Calculated properties

compound  symmetry  system  method  ionization potential [eV]
chalcopyrite AgAlSe₂(101)  -  Ag-terminated, with Se beneath, from the bulk band edges  HSE06 hybrid DFT  6.15
Ag2InGaS4  I-4  (101) surface, ending in Ag over S and Ag, from the bulk band edges  r2SCAN meta-GGA  5.79
LiSbF₄(210)  P2₁3, #198  terminated by F (out of SbF₂), with Sb, F, SbF (out of SbF₂) and Li beneath, from the bulk band edges  r2SCAN meta-GGA  7.64
CrH₁₆C₈O₂Br₂(011)  P1̄, #2  H-terminated, with 2 H, C, HC (out of H₂C), HC, half a layer of H, C, H, O, H (out of H₂C) and Br beneath, from the bulk band edges  r2SCAN+rVV10  2.39
C₈H₁₆Mn₃N₆O₁₆(011)  P1̄, #2  H-terminated, with H, OH, OH, OH, ONH, CO and C₃H beneath, from the bulk band edges  r2SCAN+U+rVV10  5.18
Tl5Se2I  I4/mcm  (101) surface, ending in half a plane of Tl over Se, from the bulk band edges  r2SCAN+rVV10  4.14
copper magnesium oxide (CuMg₂O₃)  C2/m, #12  (201̄) face, O-terminated, with Mg beneath, from the bulk band edges  r2SCAN meta-GGA  4.18
GeSi3  P-4m2  (100) surface, ending in GeSi over 2 Si, from the bulk band edges  r2SCAN meta-GGA  5.16